First-principles data

crystal & symmetry & system & method & κ$_L$ along c at 300 K (r2SCAN+U, phonon BTE) [W/(m K)] \\
\hline
ilmenite-type VCuO$_3$ & R-3, #148 & temperature: 300 & r2SCAN+U & 2.36 \\